First-principles data

Within r²SCAN ΔSCF, a pair made of a hydrogen interstitial defect and a substitutional carbon impurity at the oxygen site in β-gallium(III) oxide (C2/m) (charge -1, on the O site with 3 Ga at 1.84 to 1.94 Å, atom: C with 1 H at 1.08 Å and 3 Ga at 1.88 to 1.95 Å, part of the defect) (remark: such values missed their lab check; less sure, as charge may have moved towards the hole) is found to have a core-level C 1s binding-energy shift (relative to interstitial C at charge +4) of -10.89 eV and a final-state (screening) part of the C 1s shift (relative to interstitial C at charge +4) of -0.95 eV.
An In atom (bonded to 6 O; 3.40 Å from the defect) at an O vacancy holding two H (charge +2; as one H on metal and a hydroxyl; the missing O was bonded to 3 Ga; nearest metals Ga at 1.6 Å, Ga at 2.1 Å, Ga at 2.7 Å, Ga at 2.9 Å and In at 3.4 Å) in InGaZnO4 (amorphous, quench rate = 3 K/ps) was studied in DFT (r2SCAN) (remark: not checked against measurements; a learned potential made the glass; includes a lasting rearrangement of the glass; without the cell's charged background, about 0.2 eV higher per unit of positive charge; with the core hole its sign may differ), where its initial-state In 1s binding-energy shift (relative to its element's mean in the defect-free film) equals -0.08 eV and its initial-state In 1s binding-energy shift (relative to the same atom without the defect) equals 0.18 eV.
the third transition state in the aqueous cleavage of the Si-O bond of SiF3-OGe(OH)3 (a cluster model of SiGe's oxide) by water (helped by H3PO4) (3 further explicit waters, etchant at 1 mol/L, associative path; at this point: Si-O breaks and H transfer) was studied in ωB97M-V/SMD//B3LYP-D4, where its Si-O Wiberg bond order (bond to the leaving group) equals 0.71, its intrinsic atomic orbital charge on the central Si equals 2.02 e and its intrinsic atomic orbital charge on the leaving O equals -0.98 e.
Within DFT (r2SCAN), hexagonal titanium (Ti) (P6_3/mmc) (in tension along [0001], other stresses relaxed) (remark: in r2SCAN the structure is unstable, or nearly so, even before it's strained) is found to have a strain energy (at 15% tensile strain) of 159.1 meV/atom, a strain energy (at 17.5% tensile strain) of 201.8 meV/atom, a strain energy (at 20% tensile strain) of 245.4 meV/atom, a strain energy (at 22.5% tensile strain) of 290.8 meV/atom, a strain energy (at 25% tensile strain) of 338.4 meV/atom and a strain energy (at 27.5% tensile strain) of 388.6 meV/atom.